| formula | theory | result | measured |
|---|---|---|---|
| rock-salt niobium carbide | DFT (PBEsol) | near-Fermi-level density of states (DOS, window half-width ≈ 0.2 eV) 0.358 states/eV per atom; ⟨v_F⟩ 8.179 10⁵ m/s; G_Hill 220.8 GPa; Hill Young's modulus E_H 539.0 GPa; elastic modulus C11 721.3 GPa; elastic modulus C12 122.0 GPa | shear modulus 167 GPa (average shear modulus), Young's modulus 580 GPa, C11 620 GPa (rock salt, single crystal), C12 200 GPa (rock salt, single crystal) |
| cubic cadmium telluride | DFT-LDA | K_0 46 GPa | bulk modulus 42.4 GPa (cubic, 298 K) |